| Compound | Space group | Case | Theory | Remark | Result | experiment |
|---|---|---|---|---|---|---|
| GeSiO4 | I41/amd | - | DFT-r2SCAN | - | average volume per atom 9.2 Å³/atom | - |
| LiNbO3-type ZnTiO3 | R3c | Au substituting for Zn, 1 in 8 | DFT-PBEsol | - | cell length a 5.110 Å; lattice constant c 13.78 Å; mean dopant-site bond length (CN = 6) 2.282 Å; ΔV/V (per-atom volumes) 1.655 % | - |
| WTi5C6 | P-1 | Cl replacing C (next to 4 Ti and 2 W), site fraction 1/18 | DFT (LDA) | - | density of electronic states g(E) within roughly 0.4 eV on either side of the Fermi level 0.270 states/eV per atom | - |
| chalcopyrite zinc germanium phosphide | - | - | PET-OMat-S (machine-learned potential) | - | enthalpy of formation -0.23 eV per atom | formation enthalpy = -0.251 eV/atom |
| B20 PtAl | - | (001) facet, 9.8-Å-thick slab | DFT-PBE | - | average nearest-neighbor distance 2.559 Å; slab thickness between the outermost nuclei 8.066 Å; minimum atomic pair distance r_min 2.523 Å | - |
| Sb4Se3Te3 | C2/m | - | DFT-PBE | - | cell length a 21.20 Å; b-axis length 4.199 Å; lattice constant c 7.232 Å; theoretical density 5.734 g/cc; average nearest-neighbor distance 2.898 Å; interaxial angle β in the conventional cell 95.46 ° | - |
| Bi3SbS2TeSe3 | Cm | sheet, 1 layer | HSE06@PBE | - | calculated lowest direct bandgap 1.587 eV | - |
| WGeSi | Cmcm | (100) surface, 9.3 Å film | DFT-PBE | - | density of electronic states g(E) within roughly 0.2 eV on either side of the Fermi level 0.524 states/eV per atom | - |
| TiMoN | I41md | (110) surface, 7.4 Å film | DFT-PBEsol | - | average nearest-neighbor distance 1.973 Å; slab thickness between the outermost nuclei 5.976 Å; minimum atomic pair distance r_min 1.848 Å | - |
| WMoN2 | P3m1 | neutral N vacancy (site 3 of 4), 32-atom cell | DFT-PBEsol | - | avg. 1NN radial relaxation around the defect (+ outward, − inward) -0.009 Å; maximum change in position of a host atom 0.063 Å | - |
| FeNbO4 | Cmmm | (100) surface, 13.0 Å film | MACE-MPA-0 (machine-learned potential) | not the ground state | surface energy σ 1.14 J m⁻² | - |
| Cu2Al3 | P-3m1 | (0001) facet, 20.0-Å-thick slab | DFT (LDA) | - | density of electronic states g(E) within roughly 0.2 eV on either side of the Fermi level 0.303 states/eV per atom | - |